DFT results

[DFT-r2SCAN] low-density a-InGaZnO4 (ρ = 5.24 g/cm³), Zn atom (neighbours O at 1.97, 2.00 and 2.04 Å; H at 1.63 Å; nearest metal Zn at 2.67 Å; 1.63 Å from the defect) at an O vacancy holding two H (charge +2; as one H on metal and a hydroxyl; the missing O was bonded to 2 In and 2 Zn; nearest metals Zn at 1.9 Å, Zn at 2.0 Å, In at 2.3 Å, In at 2.7 Å and Ga at 3.5 Å) (remark: such values missed their lab check; a learned potential made the glass; the sign means little, as η is near 1): C_Q (e²qQ/h) of ⁶⁷Zn = -14.4 MHz, asymmetry η_Q of the quadrupole coupling tensor = 0.96